DFT results

At the B3LYP-D4/C-PCM level, the intermediate in the aqueous cleavage of the Si-Cl bond of SiH(SiH3)2-Cl (a cluster model of silicon after a halogen's etch) by HF2⁻ (3 further explicit waters, etchant at 1 mol/L, associative path; at this point: adduct) shows a Si–Cl_LG distance (LG: leaving group) of 2.592 Å, a Si–F distance to the incoming group of 1.760 Å and a ∠(new bond, bond to LG) of 179 deg.
At the r²SCAN+rVV10//rev-vdW-DF2 level, the reaction SiF* + H* → HF* + Si* on Si/Ti-terminated C54-TiSi2(131) (axes a < b < c) (remark: not checked against measurements) shows a ΔE_rxn (species adsorbed separately) of 0.61 eV.
According to rev-vdW-DF2, C2(ads) → 2 C(ads) on Ir(211) has a d(C–C) at the saddle point for the bond being cleaved of 2.25 Å, a ν‡ (magnitude of the imaginary frequency, fixed slab) of 312 cm-1, a net adsorbate charge at the transition state from Bader analysis of -0.77 e and a ZPE(TS) − ZPE(reactant state) of -0.04 eV.
According to ωB97M-V//ωB97X-D3(BJ), gaseous VCl (name: vanadium monochloride) (remark: not a one-electron transition, so may not be a spectrum's first strong band) has a cation relaxation energy (E_relaxed − E_neutral geometry) of -0.09 eV.
According to transition-state theory on r²SCAN+rVV10, methanethiol adsorbed on amorphous Si3N4 with 4.3 NH2 and 4.3 NH per nm² (1.16 nm² cell) (remark: not checked against measurements; one patch of a glass that a learned potential made; the slab has a lower form) has an Arrhenius E_des for intact molecular desorption at 250 °C of 0.51 eV, a log10 of the frequency factor for molecular desorption in s⁻¹ at 250 °C of 16.0, a base-10 logarithm of the rate constant for desorption of the intact molecule in s⁻¹ at 150 °C of 9.8, a base-10 logarithm of the rate constant for desorption of the intact molecule in s⁻¹ at 250 °C of 11.0, a base-10 logarithm of the rate constant for desorption of the intact molecule in s⁻¹ at 350 °C of 11.8 and a base-10 logarithm of the rate constant for desorption of the intact molecule in s⁻¹ at 450 °C of 12.4.
At the r²SCAN-D4//ωB97X-D3(BJ) level, the gas-phase dissociative electron attachment e⁻ + AlCl(NCO) → AlCl⁻ + NCO (remark: not checked against measurements) shows a thermochemical threshold at 0 K of 3.07 eV.
At the rev-vdW-DF2//r²SCAN+rVV10 level, the reaction nPrCOOH → C4H7O2* + H* (by O-H scission, opening one of the surface's Si-O bonds; nPrCOOH = butanoic acid) on amorphous SiO2 surface with an OH density of 4.1 nm⁻² (cell footprint 1.45 nm²) (remark: not checked against measurements; one patch of a glass that a learned potential made; the slab has a lower form) shows a reaction energy with the products still adsorbed, referenced to the separated reactants of -0.55 eV.
At the LAK on r²SCAN geometries level, a Zn atom (bonded to 4 O; 3.93 Å from the defect) at interstitial H (charge +1; as a hydroxyl; nearest metals Zn at 2.4 Å, Zn at 2.6 Å, Zn at 2.6 Å, In at 2.7 Å and In at 2.8 Å) in amorphous In-Zn oxide (In:Zn = 1:2) (remark: such values missed their lab check; a learned potential made the glass) shows a C_Q (e²qQ/h) of ⁶⁷Zn of 25.6 MHz.
According to RPBE//rev-vdW-DF2, Al(CH3)3Br adsorbed on Mo(111) (remark: the same calculation in rev-vdW-DF2 missed its lab check; some starts fell apart, so it may be short-lived) has an E_form using solid Al and HBr, CH4 and H2 gases as references of 0.01 eV.
According to r²SCAN on r²SCAN+rVV10 geometries, V_O at the 180° domain wall parallel to (100) in the polar orthorhombic Pca2₁ phase of HfO2 (tetragonal mode preserved across the wall, polar layers in registry, charge state +2, defect at (0.25, 0.75, 0.25) in the nonpolar parent cell, 3-fold coordinated O site, one defect per 51 Å² of wall) (remark: not checked against measurements; the defect changes its form as the wall passes; a layer can be half reversed, so the wall's places are only nominal; the wall slides freely from some places; the fixed cell favours places midway through a step; the wall is held partway through a step, so it depends on the defects' spacing; uncorrected for its images' field, which can attract the wall) has an energy of attraction between the defect and the domain wall (negative if they repel) of 0.584 eV.
According to r²SCAN, the Σ49 (9-14)[11-2] symmetric tilt grain boundary in bcc W (remark: this method missed its lab check) has a grain boundary energy (γ_gb) of 3.019 J/m2 and an excess volume per unit area of 0.33 Å.
At the transition-state theory on rev-vdW-DF2//r²SCAN+rVV10 level, HfI4 adsorbed on clean (0001) surface of cobalt (cell footprint 0.84 nm²) (remark: this method missed its lab check on desorption) shows an Arrhenius E_des for intact molecular desorption at 250 °C of 3.90 eV, a base-10 logarithm of the rate constant for desorption of the intact molecule in s⁻¹ at 150 °C of -29.1, a base-10 logarithm of the rate constant for desorption of the intact molecule in s⁻¹ at 250 °C of -20.2, a base-10 logarithm of the rate constant for desorption of the intact molecule in s⁻¹ at 350 °C of -14.2 and a base-10 logarithm of the rate constant for desorption of the intact molecule in s⁻¹ at 450 °C of -9.8.